We ran DFT (r2SCAN) on the (110) surface plane of Sc2NiIn (space group P4/mmm) (9.0 Å film) and found that its surface energy is 1.18 J m⁻². When the (11-20) surface plane of MgCuAs (space group P3m1) (4.1 Å film) is calculated with r2SCAN+D3(BJ), the surface energy is 1.00 J m⁻². We ran DFT (LDA) on the (010) surface plane of eta-AuSn4 (space group Ccce) (17.6 Å film) (remark: doubtful: it includes the strain energy of another functional's geometry) and found that its surface energy is 0.48 J m⁻². When the (010) surface of NbW3Mo6 (space group P21/m) (4.4 Å film) is calculated with hybrid DFT (HSE06) (remark: doubtful: it includes the strain energy of another functional's geometry), the surface energy is 3.24 J m⁻². We ran vdW-DF-cx on the (11-20) surface plane of LiBaBi (space group P63/mmc) (5.0 Å film) and found that its surface energy is 0.71 J m⁻². We ran HISS on the (11-20) surface plane of Ti2Co2NiSi4 (space group P-3m1) (7.6 Å film) (remark: doubtful: it includes the strain energy of another functional's geometry) and found that its surface energy is 2.05 J m⁻². We ran SCAN+rVV10 on the (10-10) surface plane of ScNi3Ga2 (space group P63/mmc) (10.5 Å film) (remark: doubtful: it includes the strain energy of another functional's geometry) and found that its surface energy is 2.28 J m⁻². When the (100) surface of BaCuGa3 (space group I4mm) (4.4 Å film) is calculated with DFT (PBEsol), the surface energy is 0.90 J m⁻². When the (100) surface plane of LaRuGe (space group P4/nmm) (12.9 Å film) is calculated with DFT (LDA) (remark: doubtful: it includes the strain energy of another functional's geometry), the surface energy is 1.37 J m⁻². We ran DFT (r2SCAN) on the (010) surface plane of Sc4BBrCl4 (space group C2/m) (5.3 Å film) and found that its surface energy is 1.02 J m⁻². We ran DFT (PBEsol) on the (010) surface of Li2UTe3 (space group C2/m) (12.7 Å film) and found that its surface energy is 0.85 J m⁻². When the (100) surface plane of Ga3NAsSb (space group Imm2) (5.6 Å film) is calculated with DFT (r2SCAN), the surface energy is 0.57 J m⁻².